Calculated properties

the gas-phase dissociation SiH2(OSiMe3) → SiH(OSiMe3) + H; r2SCAN-D4//ωB97X-D3(BJ) (remark: not checked against measurements); bond strength (BDE, 0 K) 2.68 eV
gas-phase dissociative electron attachment e⁻ + Ta(NtBu)(NEt2)3 → Ta(NEt2)3 + NtBu⁻; PBE0-D3(BJ)//ωB97X-D3(BJ) (remark: not checked against measurements); reaction threshold energy from thermochemistry at 0 K 6.02 eV